Task: estimate the PBEsol ΔSCF on r2SCAN+rVV10 geometries result for a Co atom (bonded to 4 C and Co, and to Si of the surface) of intact adsorbed Co2(CO)8 on clean Si-Co-Si trilayer-terminated CoSi2(111) (0.91 nm⁻² coverage) (remark: not checked against measurements; at best metastable, as a reacted form is lower; less sure for a transition metal in a compound).
Answer: core-level Co 2p3/2 binding-energy shift (relative to Co bonded to 5 C and Co in gaseous Co2(CO)8, after adding the adsorbate-free surface's work function) -1.72 eV

Q: What does RPBE ΔSCF on r2SCAN+rVV10 geometries give for an S atom (bonded to H and C, and to Ta of the surface) of intact adsorbed MeSH on bare cubic TaN(100), distorted (coverage 0.65 per nm²) (remark: its lab check passed, but had no case like this; the thin slab distorts; the surface is metastable, as it has a lower form; the slab is probably too thin, so it may be 0.4 eV off)?
A: The core-level S 2p3/2 binding energy (from the Fermi level, calibrated to one measured line) is 164.32 eV.

Q: What does HSE06 on r2SCAN geometries give for a Zn atom (bonded to 4 O; to 5 O without the defect; 3.10 Å from the defect) at interstitial H (charge -1; as a hydroxyl; nearest metals Zn at 2.3 Å, In at 2.5 Å, Zn at 2.5 Å, Zn at 2.7 Å and In at 3.0 Å) in amorphous oxide of In and Zn in the atomic ratio 1:1 (remark: such values missed their lab check; a learned potential made the glass; it may ionize in a larger cell; metals trap two of the electrons, and in HSE06 such forms are almost never as stable as charge +1; includes a lasting rearrangement of the glass)?
A: The quadrupole coupling C_Q of ⁶⁷Zn is 28.9 MHz.

Q: What does HSE06 give for Pb on Ga's site in wurtzite GaN (P63mc) (charge 0, spin 1/2, about C3v symmetry)?
A: The net spin on all the Ga atoms is 0.03 electrons, the net spin on all the N atoms is 0.79 electrons and the net spin on all the Pb atoms is 0.19 electrons.